DFT results

tetragonal HfNi2Rh (P4/mmm, #123), neutral hafnium vacancy (V_Hf) | DFT-PBEsol | change in net spin moment caused by a single vacancy 3.12 μ_B
RbNdS2 (R-3m), neutral S vacancy | r2SCAN+rVV10 (remark: 4f moments left out) | change in net spin moment caused by a single vacancy 0.98 μ_B
BGO (Bi4Ge3O12), neutral bismuth vacancy (V_Bi) | DFT-r2SCAN | change in net spin moment caused by a single vacancy 1 μ_B
scheelite-type LuVO4 (I41/a), neutral O vacancy | DFT-r2SCAN | change in net spin moment caused by a single vacancy 2 μ_B